Simulation summary

Calculations on vacancy-mediated migration of Ge in HfC (space group Fm3̄m) (substitutional on the C site, paired with V_C) with optB86b-vdW on r2SCAN geometries (remark: not checked against measurements; activation energies built on it missed their lab check) yield a 3D migration barrier of 3.54 eV and a peak energy of the highest impurity–vacancy exchange step, measured from the most strongly bound impurity–vacancy pair of 3.52 eV. Calculations on Y on Al's site next to Zn on Al's site in α-Al2O3 (space group R-3c) (charge +1, spin 1, about C1 symmetry, nucleus: Y with 8 O at 2.07 to 3.03 Å, part of the defect, 3.09 Å from the atom with the most spin) with HSE06 yield a Voronoi spin population of the atom of 0.009 electrons, a s contribution to the site's PAW-sphere spin magnetisation of 0.002 electrons, a l = 1 component of the spin population in the atom's PAW sphere of 0.014 electrons, an atomic d spin population ρd (PAW sphere) of 0.010 electrons and an atomic f spin population ρf (PAW sphere) of 0.003 electrons.